Computed values

## non-crystalline In-Ga oxide of metal composition In:Ga = 2:1, In atom (bonded to 6 O; 2.93 Å from the defect) at interstitial H (charge +1; as a hydroxyl; nearest metals In at 2.5 Å, Ga at 2.6 Å, In at 2.6 Å, Ga at 2.8 Å and In at 2.8 Å)
LAK on r²SCAN geometries results
remark: such values missed their lab check, which had only other elements; a learned potential made the glass
nuclear quadrupole interaction constant C_Q(¹¹⁵In): 137 MHz

## non-crystalline In-Ga oxide of metal composition In:Ga = 3:1, In atom (bonded to 6 O; 2.66 Å from the defect) at interstitial H (charge -1; as a hydroxyl; nearest metals Ga at 2.4 Å, In at 2.4 Å, In at 2.5 Å, In at 2.7 Å and In at 3.5 Å)
r²SCAN results
remark: such values missed their lab check, which had only other elements; a learned potential made the glass; metals trap two of the electrons, and in HSE06 such forms are almost never as stable as charge +1; includes a lasting rearrangement of the glass
nuclear quadrupole interaction constant C_Q(¹¹⁵In): 204 MHz
asymmetry parameter η of the electric field gradient tensor: 0.29